Calculated properties

Xe (space group No. 229), at 1.5 GPa by QSGW => calculated band gap 9.86 eV; vs expt.: Xe (solid, Fm-3m) at ambient pressure: band gap = 9.33 eV
HfMoNb (space group No. 156) by PET-OMAD-S (machine-learned potential) => bulk modulus 152 GPa